Simulation summary

formula, symmetry, case, functional, mean outward displacement of first-shell atoms from the defect site [Å], displacement d_max of the most displaced host atom [Å]
Ga4AlAs5, "Cm, no. 8", "neutral Va_Ga defect (site 4 of 4), 30-atom supercell", PBE, -0.219, 0.258